First-principles data

Calculations on Mn_Ga in IGZO (InGaZnO4) [#10] (ordered cation sublattice, most stable configuration taken separately for each charge state) with HSE06 (remark: not checked against measurements) yield an acceptor ionization energy (-1/0) of 2.88 eV, a pressure dependence of the (0/-1) level above EV, d(ET − EV)/dP of 30 meV/GPa and a pressure derivative of the (0/-1) level depth below the conduction-band minimum of -7 meV/GPa.
With ωB97M-V//r2SCAN+rVV10, we obtain for the reaction O-[C3H9Si]* + HfCp2Me2 → O-Hf(C5H5)2Me* + [C3H9Si]Me (HfCp2Me2 = bis(cyclopentadienyl)dimethylhafnium) at a full inhibitor layer of (dimethylamino)trimethylsilane (bound by SiMe3(NMe2) + H* → SiC3H9* + C2H7N; 2.8 per nm²) on OH-terminated amorphous SiO2 (4.1 OH nm⁻²) (1.45 nm² of surface per supercell) (remark: not checked against measurements; one patch of a glass that a learned potential made; the slab has a lower form) a reaction energy from the separated reactants to the adsorbed products of -0.51 eV and a ΔE, separated reactants → separated products of -0.80 eV.
With rev-vdW-DF2//r2SCAN+rVV10, we obtain for the etch step (*Si)3Si• + F2(g) → (*Si)3SiF + F(g) (the dangling bond taking F from F2) on H-covered Si(111) with one adatom bound to each topmost Si (simulation box with 1.15 nm² in-plane area) (remark: not checked against measurements; other bonds change too) an E(separated products) − E(separated reactants) of -3.67 eV, an adsorbed product complex energy with respect to the isolated reactants of -7.11 eV and a desorption energy of the gas-phase product of 3.44 eV.
Calculations on the reaction Mo(cyclo[CCHCHCHCH])(CH2CHCH2)(CO)2* → Mo(CH2CHCH2)(CO)2* + cyclo[CCHCHCHCH]* on Mo(110) with optB88-vdW//rev-vdW-DF2 (remark: this method puts whole depositions too far uphill) yield a ΔE_rxn (species adsorbed separately) of -0.09 eV.